First-principles data

DFT (r2SCAN) predicts that an O atom (bonded to 1 In, 1 Ga and 2 Zn; 3.56 Å from the defect) at interstitial H (charge +1; as a hydroxyl; nearest metals Ga at 2.4 Å, Zn at 2.8 Å, In at 2.8 Å, In at 3.4 Å and In at 3.5 Å) in amorphous InGaZnO_x (In/Ga/Zn molar ratio 2/3/1) (remark: not checked against measurements; a learned potential made the glass; without the cell's charged background, about 0.2 eV higher per unit of positive charge; with the core hole its sign may differ) has an initial-state contribution to the O 1s binding energy shift from the average over O atoms in the defect-free film of 0.19 eV and an O 1s BE shift (initial state only, same atom, defective minus pristine) of 0.32 eV.
DFT (r2SCAN) gives an O atom (bonded to 2 In and 1 Ga; 3.73 Å from the defect) at interstitial H (charge +1; as a hydroxyl; nearest metals In at 2.5 Å, Zn at 2.5 Å, Zn at 2.7 Å, Zn at 2.7 Å and In at 2.7 Å) in InGaZnO4 (amorphous, quench rate = 270 K/ps) (remark: not checked against measurements; a learned potential made the glass; without the cell's charged background, about 0.2 eV higher per unit of positive charge; with the core hole its sign may differ) an initial-state contribution to the O 1s binding energy shift from the average over O atoms in the defect-free film of 0.20 eV and an O 1s BE shift (initial state only, same atom, defective minus pristine) of 0.09 eV.